Computed values

MnFe₂B₄ (Immm) | DFT (r2SCAN) | E_f -0.28 eV per atom
W5N6 (P63/mcm), no spin | DFT (r2SCAN) | E_f -0.51 eV per atom
YRhSb (P-62m) | DFT (r2SCAN) | E_f -1.07 eV per atom
SbBr₃Cl₆ (P1̄) | optB86b-vdW | E_f -0.51 eV per atom
YCoGaTe5 (C2/m) | r²SCAN+rVV10 | E_f -0.67 eV per atom
BiGaTiS₅ (Pna2₁) | r²SCAN+rVV10 | E_f -0.90 eV per atom
LiMnMoO₄F (C2/c) | DFT (r2SCAN) | E_f -2.33 eV per atom
Au₂TaF₃ (P2₁/m), NSP calculation | DFT (r2SCAN) | E_f -2.05 eV per atom
MoFe2Ga4 (I4/mmm) | DFT (r2SCAN) | E_f -0.07 eV per atom
Mg₂HfAs (Pm) | r²SCAN+rVV10 | E_f -0.50 eV per atom
Dy₂PdGeO₆ (P4₂/mnm) | DFT (r2SCAN) | E_f -2.36 eV per atom
Y₂CoSe₂F₄ (P3m1) | r²SCAN+rVV10 | E_f -3.13 eV per atom
La₂V₂Ge₃ (Cmcm) | DFT (r2SCAN) | E_f -0.58 eV per atom
ZnHfRuO₆ (Pnc2) | DFT (r2SCAN) | E_f -1.94 eV per atom
Ir₂Si₃ (P6₃/mmc) | DFT (r2SCAN) | E_f -0.57 eV per atom
chalcanthite (CuSO₄·5H₂O) | r²SCAN+rVV10 | E_f -1.14 eV per atom [expt.: formation enthalpy = -2279.7 kJ/mol for CuSO4(H2O)5]